Relaxed structures from a DFT study of O on Si's site at the I3 (T2) stacking fault on (0001) in Si (P63/mmc)

They can include metastable forms, forms that only their symmetry keeps from distorting, and reference structures, such as a clean host or a free molecule. Many lattices were held, and may come from another functional. Learned potentials proposed many of the starting structures, and made any amorphous part.

A periodic cell with the fault and a point defect at one site (1 O and 239 Si atoms), relaxed in r2SCAN:
240
Lattice="11.487 -6.632 0 0 13.264 0 0 0 31.6319" pbc="T T T"
Si 5.743 -3.316 0.029
Si 9.572 -3.316 0.03
Si -0.001 0 0.029
Si 3.829 0 0.029
Si 7.658 0 0.03
Si 1.914 3.317 0.029
Si 5.744 3.317 0.03
Si 9.572 3.316 0.03
Si 0 6.632 0.029
Si 3.829 6.632 0.029
Si 7.658 6.632 0.029
Si 1.914 9.948 0.03
Si 5.743 -3.317 2.399
Si 9.571 -3.315 2.4
Si -0.001 0 2.399
Si 3.83 0 2.399
Si 7.658 0 2.399
Si 1.914 3.317 2.398
Si 5.745 3.317 2.4
Si 9.572 3.316 2.399
Si -0.001 6.632 2.399
Si 3.83 6.632 2.398
Si 7.657 6.632 2.399
Si 1.914 9.947 2.4
Si 7.657 -4.421 3.2
Si 1.915 -1.106 3.197
Si 5.745 -1.106 3.198
Si 9.573 -1.104 3.2
Si -0.001 2.211 3.197
Si 3.83 2.211 3.197
Si 7.659 2.21 3.2
Si 1.915 5.528 3.197
Si 5.744 5.528 3.2
Si 9.571 5.526 3.197
Si -0.001 8.842 3.2
Si 3.83 8.842 3.2
Si 7.656 -4.421 5.57
Si 11.485 -4.42 5.565
Si 5.746 -1.106 5.566
Si 9.572 -1.103 5.57
Si 3.832 2.212 5.566
Si 7.661 2.211 5.57
Si 1.915 5.529 5.566
Si 5.746 5.529 5.57
Si 9.571 5.526 5.566
Si -0.001 8.84 5.57
Si 3.83 8.84 5.57
Si 1.915 12.156 5.566
Si 5.742 -3.315 6.372
Si 9.569 -3.314 6.366
Si -0.001 0 6.359
Si 3.831 -0.001 6.359
Si 7.656 0.001 6.373
Si 1.915 3.318 6.359
Si 5.748 3.318 6.366
Si 9.575 3.317 6.373
Si 0.001 6.63 6.372
Si 3.829 6.63 6.373
Si 7.66 6.633 6.373
Si 1.915 9.944 6.366
Si 5.741 -3.314 8.744
Si 9.566 -3.312 8.734
Si 0 -0.001 8.725
Si 3.831 -0.001 8.725
Si 7.655 0.002 8.744
Si 1.915 3.317 8.725
Si 5.751 3.32 8.734
Si 9.577 3.318 8.744
Si 0.001 6.628 8.744
Si 3.83 6.628 8.744
Si 7.662 6.634 8.744
Si 1.915 9.94 8.734
Si 7.655 -4.418 9.542
Si 11.485 -4.419 9.513
Si 5.737 -1.101 9.546
Si 9.569 -1.104 9.542
Si 3.833 2.213 9.512
Si 7.663 2.213 9.542
Si 1.916 5.518 9.546
Si 5.749 5.528 9.542
Si 9.581 5.531 9.547
Si 0.002 8.838 9.542
Si 3.829 8.838 9.542
Si 1.915 12.155 9.512
Si 7.655 -4.416 11.915
Si 11.484 -4.419 11.874
Si 5.734 -1.099 11.924
Si 9.566 -1.105 11.915
Si 3.834 2.213 11.874
Si 7.664 2.216 11.914
Si 1.916 5.513 11.924
Si 5.752 5.528 11.915
Si 9.585 5.533 11.925
Si 0.004 8.836 11.915
Si 3.827 8.836 11.915
Si 1.916 12.154 11.874
Si 5.734 -3.31 12.711
Si 9.575 -3.317 12.7
Si 0.028 0.015 12.69
Si 3.804 0.015 12.688
Si 7.649 0.006 12.712
Si 1.916 3.285 12.689
Si 5.743 3.315 12.699
Si 9.584 3.322 12.712
Si 0.001 6.62 12.711
Si 3.83 6.62 12.712
Si 7.669 6.638 12.712
Si 1.915 9.95 12.7
Si 0.267 0.153 15.029
Si 3.565 0.153 15.027
Si 1.917 3.011 15.029
Si 5.758 3.324 15.05
Si 5.686 -3.262 15.061
Si 9.56 -3.308 15.05
Si 7.583 0.023 15.061
O 1.917 1.106 15.079
Si 9.631 3.37 15.061
Si 0.019 6.555 15.061
Si 3.812 6.555 15.061
Si 7.735 6.655 15.061
Si 1.915 9.932 15.05
Si 7.639 -2.2 15.849
Si 9.574 1.105 15.844
Si 7.678 4.433 15.849
Si 1.915 7.715 15.849
Si 5.745 7.738 15.844
Si 9.711 -5.505 15.852
Si 3.742 -2.103 15.852
Si 5.607 1.128 15.852
Si 0.05 4.292 15.852
Si 3.782 4.292 15.853
Si 0.088 11.161 15.852
Si 9.6 -5.53 18.222
Si 3.819 -2.184 18.222
Si 7.66 -2.211 18.219
Si 1.914 1.107 18.152
Si 5.717 1.102 18.222
Si 9.573 1.106 18.214
Si 0.017 4.4 18.222
Si 3.813 4.4 18.223
Si 7.658 4.421 18.219
Si 1.915 7.739 18.219
Si 5.744 7.738 18.214
Si 0.012 11.08 18.222
Si 5.736 -3.31 18.998
Si 9.578 -3.318 19.01
Si 0.039 0.023 19.019
Si 3.79 0.024 19.018
Si 7.65 0.005 18.998
Si 1.915 3.272 19.02
Si 5.74 3.314 19.011
Si 9.582 3.322 18.998
Si 0.001 6.623 18.998
Si 3.829 6.622 18.998
Si 7.668 6.637 18.998
Si 1.915 9.954 19.01
Si 5.74 -3.313 21.353
Si 9.573 -3.316 21.362
Si 0.001 0.001 21.367
Si 3.828 0.001 21.366
Si 7.654 0.002 21.353
Si 1.914 3.315 21.368
Si 5.743 3.316 21.362
Si 9.576 3.319 21.353
Si 0 6.627 21.353
Si 3.829 6.627 21.353
Si 7.662 6.634 21.353
Si 1.915 9.948 21.362
Si 7.655 -4.42 22.149
Si 9.57 -1.104 22.149
Si 7.661 2.212 22.149
Si 5.747 5.528 22.149
Si 0 8.839 22.149
Si 3.829 8.84 22.149
Si 1.915 -1.105 22.16
Si 5.743 -1.105 22.155
Si 0.001 2.211 22.16
Si 3.829 2.21 22.16
Si 1.915 5.527 22.156
Si 9.573 5.527 22.155
Si 7.657 -4.421 24.521
Si 1.915 -1.106 24.529
Si 5.745 -1.106 24.525
Si 9.572 -1.104 24.521
Si -0.001 2.211 24.529
Si 3.83 2.211 24.529
Si 7.659 2.211 24.521
Si 1.915 5.529 24.526
Si 5.744 5.528 24.521
Si 9.571 5.526 24.526
Si 0 8.842 24.521
Si 3.83 8.842 24.521
Si 5.743 -3.317 25.323
Si 9.57 -3.315 25.323
Si -0.001 -0.001 25.326
Si 3.83 -0.001 25.326
Si 7.658 0.001 25.323
Si 1.915 3.317 25.325
Si 5.745 3.317 25.323
Si 9.573 3.315 25.323
Si -0.001 6.632 25.323
Si 3.83 6.632 25.323
Si 7.657 6.633 25.323
Si 1.914 9.946 25.323
Si 5.743 -3.316 27.692
Si 9.571 -3.315 27.692
Si -0.001 0 27.694
Si 3.829 0 27.694
Si 7.658 0 27.692
Si 1.914 3.317 27.694
Si 5.744 3.317 27.692
Si 9.572 3.315 27.692
Si -0.001 6.632 27.693
Si 3.829 6.632 27.692
Si 7.657 6.633 27.692
Si 1.914 9.947 27.692
Si 7.658 -4.421 28.492
Si 1.915 -1.106 28.493
Si 5.744 -1.105 28.492
Si 9.572 -1.105 28.492
Si -0.001 2.211 28.493
Si 3.83 2.211 28.493
Si 7.658 2.211 28.492
Si 1.915 5.528 28.492
Si 5.744 5.527 28.492
Si 9.572 5.526 28.492
Si 0 8.843 28.492
Si 3.829 8.843 28.492
Si 7.658 -4.421 30.862
Si 1.915 -1.106 30.862
Si 5.744 -1.105 30.862
Si 9.572 -1.105 30.862
Si -0.001 2.211 30.862
Si 3.829 2.211 30.862
Si 7.658 2.211 30.862
Si 1.915 5.527 30.862
Si 5.744 5.527 30.862
Si 9.572 5.527 30.862
Si 0 8.843 30.862
Si 3.829 8.843 30.862

A periodic cell with the fault and a point defect at one site (1 O and 239 Si atoms), relaxed in r2SCAN:
240
Lattice="11.487 -6.632 0 0 13.264 0 0 0 31.6319" pbc="T T T"
Si 9.567 -3.318 0.021
Si 3.824 -0.003 0.02
Si 7.654 -0.003 0.02
Si 11.482 -0.003 0.02
Si 1.91 3.313 0.021
Si 5.74 3.314 0.019
Si 9.569 3.313 0.021
Si 3.825 6.63 0.02
Si 7.653 6.63 0.021
Si 11.483 6.629 0.021
Si 1.91 9.944 0.021
Si 5.739 9.945 0.02
Si 9.56 -3.321 2.394
Si 3.817 -0.007 2.392
Si 7.647 -0.008 2.393
Si 11.474 -0.007 2.393
Si 1.902 3.309 2.392
Si 5.733 3.31 2.392
Si 9.561 3.308 2.394
Si 3.817 6.626 2.393
Si 7.645 6.626 2.394
Si 11.475 6.625 2.393
Si 1.904 9.94 2.394
Si 5.731 9.941 2.393
Si 11.474 -4.428 3.195
Si 5.731 -1.113 3.193
Si 9.56 -1.112 3.201
Si 3.817 2.204 3.193
Si 7.645 2.202 3.196
Si 11.476 2.202 3.197
Si 1.902 5.519 3.193
Si 5.73 5.52 3.196
Si 9.56 5.519 3.194
Si 3.818 8.835 3.201
Si 7.645 8.838 3.197
Si 1.902 12.151 3.194
Si 11.468 -4.433 5.566
Si 5.722 -1.116 5.565
Si 9.553 -1.116 5.576
Si 3.81 2.2 5.564
Si 7.638 2.196 5.568
Si 11.471 2.195 5.57
Si 1.895 5.514 5.565
Si 5.721 5.517 5.568
Si 9.553 5.515 5.566
Si 3.81 8.831 5.576
Si 7.637 8.836 5.57
Si 1.895 12.148 5.566
Si 9.554 -3.329 6.372
Si 3.809 -0.011 6.367
Si 7.632 -0.015 6.378
Si 11.471 -0.016 6.379
Si 1.895 3.304 6.367
Si 5.723 3.304 6.366
Si 9.554 3.301 6.364
Si 3.803 6.617 6.378
Si 7.636 6.623 6.364
Si 11.467 6.62 6.37
Si 1.894 9.938 6.372
Si 5.722 9.943 6.379
Si 9.551 -3.331 8.744
Si 3.797 -0.012 8.737
Si 1.888 3.295 8.737
Si 5.718 3.301 8.737
Si 9.55 3.296 8.733
Si 7.629 6.622 8.733
Si 11.459 6.616 8.741
Si 1.89 9.937 8.744
Si 7.617 -0.02 8.753
Si 11.47 -0.025 8.755
Si 3.791 6.606 8.753
Si 5.713 9.946 8.755
Si 11.466 -4.439 9.548
Si 9.542 -1.119 9.538
Si 3.802 2.195 9.538
Si 7.633 2.195 9.533
Si 11.465 2.191 9.54
Si 5.718 5.512 9.533
Si 9.539 5.507 9.529
Si 3.802 8.823 9.538
Si 7.63 8.834 9.54
Si 1.889 12.149 9.548
Si 5.692 -1.107 9.583
Si 1.888 5.483 9.583
Si 11.463 -4.465 11.922
Si 9.536 -1.125 11.907
Si 3.807 2.198 11.908
Si 7.631 2.19 11.902
Si 11.469 2.185 11.912
Si 5.713 5.513 11.902
Si 9.529 5.502 11.896
Si 3.794 8.821 11.907
Si 7.627 8.839 11.912
Si 1.865 12.159 11.922
Si 5.657 -1.093 11.98
Si 1.882 5.445 11.98
Si 9.554 -3.333 12.698
Si 7.617 -0.018 12.702
Si 11.46 -0.034 12.709
Si 5.725 3.305 12.699
Si 9.547 3.291 12.693
Si 3.794 6.605 12.702
Si 7.623 6.622 12.693
Si 11.426 6.597 12.722
Si 1.891 9.94 12.698
Si 5.701 9.941 12.709
Si 3.72 0.041 12.813
Si 1.896 3.201 12.813
Si 9.555 -3.345 15.044
Si 0.044 0.026 15.049
Si 7.626 -0.019 15.046
Si 5.759 3.324 15.049
Si 9.572 3.284 15.038
Si 3.797 6.613 15.047
Si 7.631 6.647 15.038
Si 1.881 9.947 15.044
Si 5.673 -3.262 15.055
Si 0.013 6.543 15.055
Si 3.657 0.201 15.214
Si 2.003 3.065 15.213
Si 7.639 -2.224 15.836
Si 9.57 1.055 15.834
Si 7.669 4.427 15.83
Si 11.463 4.442 15.799
Si 1.894 7.727 15.836
Si 9.579 7.706 15.799
Si 5.699 7.759 15.834
Si 3.733 -2.108 15.857
Si 5.728 1.124 15.853
Si 0.041 4.286 15.857
Si 3.837 4.397 15.853
O 2.543 1.467 16.143
Si 2.058 1.188 17.928
Si 9.596 -5.52 18.163
Si 3.836 -2.208 18.212
Si 7.675 -2.199 18.205
Si 5.793 1.123 18.214
Si 9.6 1.119 18.199
Si 0.006 4.426 18.212
Si 7.677 4.432 18.199
Si 3.869 4.455 18.214
Si 1.934 7.745 18.205
Si 5.769 7.753 18.2
Si 0.018 11.07 18.163
Si 0.107 0.061 18.819
Si 3.857 0.024 18.935
Si 1.949 3.328 18.935
Si 5.762 -3.304 18.995
Si 9.584 -3.321 18.992
Si 7.697 0.011 19.003
Si 5.77 3.331 19.009
Si 9.598 3.336 18.985
Si 0.02 6.641 18.995
Si 7.689 6.643 18.985
Si 3.858 6.66 19.003
Si 1.916 9.96 18.992
Si 0.062 0.036 21.228
Si 5.756 -3.306 21.343
Si 9.586 -3.311 21.34
Si 3.828 0.025 21.305
Si 7.678 0.011 21.349
Si 1.936 3.302 21.306
Si 9.594 3.329 21.334
Si 0.016 6.637 21.343
Si 3.849 6.643 21.349
Si 7.68 6.644 21.334
Si 1.925 9.957 21.34
Si 5.765 3.328 21.353
Si 7.672 -4.412 22.137
Si 1.927 -1.088 22.111
Si 5.748 -1.087 22.115
Si 9.589 -1.102 22.14
Si 0.021 2.212 22.111
Si 3.846 2.22 22.132
Si 7.681 2.225 22.14
Si 1.933 5.521 22.115
Si 5.767 5.539 22.14
Si 9.625 5.557 22.079
Si 0.015 8.85 22.137
Si 3.84 8.855 22.14
Si 7.668 -4.414 24.507
Si 1.924 -1.093 24.49
Si 5.749 -1.093 24.494
Si 9.584 -1.101 24.509
Si 0.015 2.213 24.49
Si 3.84 2.217 24.505
Si 7.674 2.22 24.509
Si 1.928 5.525 24.494
Si 5.759 5.535 24.509
Si 9.601 5.543 24.469
Si 0.012 8.847 24.507
Si 3.839 8.85 24.509
Si 5.753 -3.305 25.303
Si 9.587 -3.314 25.301
Si 0.014 0.008 25.302
Si 3.836 0.006 25.303
Si 7.666 0.006 25.303
Si 1.924 3.319 25.303
Si 5.755 3.322 25.306
Si 9.587 3.333 25.295
Si 0.014 6.634 25.303
Si 3.838 6.636 25.303
Si 7.681 6.636 25.295
Si 1.923 9.96 25.301
Si 5.748 -3.312 27.675
Si 9.579 -3.315 27.674
Si 0.005 0.003 27.674
Si 3.832 0.002 27.675
Si 7.661 0.002 27.675
Si 1.918 3.317 27.675
Si 5.747 3.318 27.677
Si 9.578 3.324 27.67
Si 0.006 6.634 27.675
Si 3.832 6.633 27.675
Si 7.667 6.633 27.67
Si 1.919 9.953 27.674
Si 7.663 -4.42 28.474
Si 1.918 -1.103 28.479
Si 5.747 -1.103 28.479
Si 9.577 -1.104 28.475
Si 0.004 2.212 28.479
Si 3.832 2.212 28.478
Si 7.664 2.214 28.475
Si 1.919 5.528 28.479
Si 5.75 5.53 28.475
Si 9.578 5.53 28.48
Si 0.003 8.846 28.474
Si 3.832 8.845 28.475
Si 9.569 -1.108 30.848
Si 7.656 2.209 30.848
Si 11.483 2.209 30.848
Si 5.741 5.525 30.848
Si 3.825 8.841 30.848
Si 7.655 8.84 30.848
Si 11.483 -4.424 30.851
Si 5.74 -1.107 30.851
Si 3.826 2.208 30.85
Si 1.911 5.524 30.851
Si 9.569 5.525 30.852
Si 1.911 12.156 30.851

A periodic cell with the fault and a point defect at one site (1 O and 239 Si atoms), relaxed in r2SCAN:
240
Lattice="11.487 -6.632 0 0 13.264 0 0 0 31.6319" pbc="T T T"
Si 5.744 -3.315 0.022
Si 9.572 -3.315 0.021
Si 0 0.002 0.023
Si 3.83 0.002 0.023
Si 7.659 0.002 0.023
Si 1.915 3.318 0.02
Si 5.745 3.317 0.021
Si 9.573 3.317 0.022
Si 0 6.633 0.02
Si 3.83 6.633 0.019
Si 7.658 6.634 0.023
Si 1.915 9.949 0.024
Si 9.573 -3.328 2.392
Si 3.83 -0.013 2.393
Si 7.66 -0.013 2.395
Si 1.915 3.303 2.391
Si 5.744 3.304 2.392
Si 9.572 3.302 2.393
Si 0 6.617 2.391
Si 3.829 6.617 2.39
Si 7.657 6.619 2.395
Si 1.915 9.933 2.396
Si 5.744 9.934 2.393
Si 0 13.252 2.393
Si 5.745 -1.12 3.193
Si 9.575 -1.12 3.198
Si 0.001 2.198 3.192
Si 3.829 2.198 3.192
Si 7.657 2.197 3.195
Si 1.915 5.512 3.193
Si 5.742 5.512 3.198
Si 9.573 5.512 3.192
Si -0.001 8.824 3.194
Si 3.831 8.824 3.194
Si 7.66 8.829 3.195
Si 1.915 12.144 3.193
Si 5.745 -1.133 5.563
Si 9.577 -1.133 5.572
Si 0.001 2.186 5.563
Si 3.829 2.186 5.563
Si 7.656 2.184 5.566
Si 1.915 5.496 5.564
Si 5.74 5.499 5.572
Si 9.572 5.499 5.562
Si 0 8.806 5.566
Si 3.83 8.806 5.565
Si 7.661 8.816 5.566
Si 1.915 12.133 5.564
Si 9.575 -3.346 6.372
Si 3.832 -0.025 6.361
Si 7.659 -0.029 6.364
Si 1.915 3.287 6.369
Si 5.741 3.286 6.372
Si 9.574 3.285 6.361
Si 0.008 6.595 6.382
Si 3.822 6.595 6.382
Si 7.657 6.603 6.364
Si 11.485 6.607 6.361
Si 1.915 9.915 6.352
Si 5.743 9.917 6.361
Si 9.582 -3.357 8.745
Si 3.83 -0.035 8.729
Si 7.657 -0.04 8.733
Si 1.915 3.272 8.74
Si 5.735 3.274 8.745
Si 9.571 3.27 8.73
Si 7.66 6.592 8.733
Si 11.486 6.597 8.729
Si 1.915 9.894 8.716
Si 5.745 9.902 8.73
Si 0.014 6.574 8.76
Si 3.816 6.574 8.76
Si 5.741 -1.15 9.525
Si 9.569 -1.145 9.54
Si 7.654 2.17 9.534
Si 5.748 5.487 9.54
Si 9.576 5.482 9.525
Si 0.001 8.794 9.527
Si 3.829 8.794 9.527
Si 7.663 8.802 9.534
Si 1.915 12.106 9.492
Si 0.011 2.17 9.556
Si 3.818 2.17 9.556
Si 1.915 5.451 9.608
Si 1.915 12.092 11.845
Si 5.743 -1.167 11.894
Si 9.569 -1.152 11.911
Si 0.016 2.15 11.936
Si 3.814 2.15 11.936
Si 7.648 2.163 11.904
Si 5.748 5.48 11.911
Si 9.574 5.464 11.895
Si 0.007 8.78 11.895
Si 3.824 8.78 11.895
Si 7.669 8.794 11.904
Si 1.915 5.39 12.016
Si 9.582 -3.361 12.704
Si 3.811 -0.075 12.673
Si 7.644 -0.048 12.697
Si 5.734 3.271 12.704
Si 9.575 3.257 12.687
Si 0.002 6.572 12.709
Si 3.827 6.573 12.708
Si 7.673 6.583 12.698
Si 1.915 9.895 12.68
Si 5.743 9.89 12.687
Si 0.019 13.189 12.673
Si 1.915 3.154 12.908
Si 0.235 -0.093 14.993
Si 3.595 -0.092 14.993
Si 7.575 -0.027 15.044
Si 9.572 3.289 15.033
Si 7.742 6.604 15.044
Si 1.915 9.867 15.03
Si 5.744 9.922 15.032
Si 9.586 -3.354 15.053
Si 11.459 -0.023 15.052
Si 5.73 3.279 15.053
Si 3.855 6.612 15.052
Si 1.915 3.228 15.365
Si 9.742 -5.578 15.805
Si 7.654 -2.24 15.835
Si 5.575 1.055 15.806
Si 9.523 1.085 15.837
Si 7.663 4.391 15.835
Si 1.914 7.687 15.843
Si 5.794 7.721 15.837
Si 0.028 11.005 15.817
Si 3.802 11.005 15.817
Si 11.459 -2.206 15.885
Si 3.857 4.429 15.884
O 1.918 1.924 16.441
Si 1.916 1.386 18.043
Si 9.585 -5.49 18.172
Si 3.815 -2.156 18.18
Si 7.659 -2.172 18.204
Si 11.464 -2.138 18.248
Si 5.733 1.142 18.172
Si 9.563 1.163 18.203
Si 3.853 4.494 18.247
Si 7.657 4.46 18.204
Si 1.915 7.774 18.212
Si 5.754 7.795 18.203
Si 0.015 11.108 18.18
Si 0.066 0.099 18.879
Si 3.766 0.098 18.88
Si 5.734 -3.254 18.99
Si 9.566 -3.285 19.003
Si 7.651 0.046 18.983
Si 11.472 0.069 19.015
Si 5.751 3.347 19.003
Si 9.583 3.378 18.99
Si 3.845 6.701 19.014
Si 7.666 6.678 18.982
Si 1.915 9.993 18.989
Si 1.915 3.457 19.083
Si 5.739 -3.263 21.34
Si 7.652 0.048 21.335
Si 0.039 0.068 21.268
Si 3.791 0.068 21.269
Si 9.578 3.37 21.34
Si 7.665 6.679 21.335
Si 1.915 9.991 21.341
Si 9.568 -3.28 21.351
Si 11.48 0.054 21.362
Si 1.915 3.39 21.408
Si 5.749 3.352 21.35
Si 3.837 6.686 21.361
Si 7.65 -4.376 22.14
Si 1.915 -1.056 22.118
Si 9.564 -1.065 22.138
Si 5.715 -1.04 22.1
Si 0.001 2.253 22.141
Si 3.83 2.253 22.141
Si 7.666 2.256 22.14
Si 11.486 2.263 22.147
Si 5.753 5.567 22.138
Si 9.602 5.593 22.099
Si 3.831 8.895 22.147
Si 1.915 5.6 22.17
Si 7.653 -4.387 24.511
Si 1.915 -1.067 24.496
Si 5.733 -1.062 24.485
Si 9.57 -1.073 24.51
Si -0.001 2.241 24.512
Si 3.831 2.24 24.512
Si 7.664 2.245 24.511
Si 1.915 5.571 24.533
Si 5.748 5.558 24.51
Si 9.585 5.57 24.484
Si 0.001 8.88 24.516
Si 3.83 8.88 24.516
Si 5.742 -3.273 25.304
Si 9.57 -3.286 25.309
Si 0.004 0.031 25.31
Si 3.826 0.031 25.311
Si 7.652 0.031 25.302
Si 11.481 0.037 25.318
Si 1.915 3.349 25.309
Si 5.746 3.346 25.309
Si 9.575 3.36 25.304
Si 3.836 6.669 25.318
Si 7.665 6.662 25.302
Si 1.915 9.987 25.309
Si 5.744 -3.292 27.677
Si 9.573 -3.298 27.68
Si 0.002 0.017 27.681
Si 3.829 0.017 27.681
Si 7.655 0.018 27.675
Si 11.484 0.021 27.686
Si 1.915 3.334 27.68
Si 5.744 3.334 27.68
Si 9.572 3.34 27.677
Si 3.833 6.653 27.686
Si 7.662 6.65 27.675
Si 1.915 9.969 27.68
Si 7.658 -4.404 28.478
Si 1.915 -1.088 28.485
Si 5.744 -1.086 28.483
Si 9.57 -1.088 28.481
Si 0.001 2.228 28.481
Si 3.83 2.228 28.481
Si 7.66 2.228 28.478
Si 1.915 5.545 28.48
Si 5.748 5.544 28.48
Si 9.574 5.546 28.483
Si -0.001 8.864 28.481
Si 3.831 8.864 28.481
Si 7.658 -4.419 30.85
Si 1.915 -1.102 30.855
Si 5.745 -1.102 30.854
Si 9.572 -1.103 30.852
Si 0 2.214 30.852
Si 3.83 2.214 30.852
Si 7.659 2.213 30.851
Si 1.915 5.53 30.851
Si 5.746 5.529 30.851
Si 9.573 5.53 30.854
Si 0.001 8.847 30.852
Si 3.83 8.847 30.853
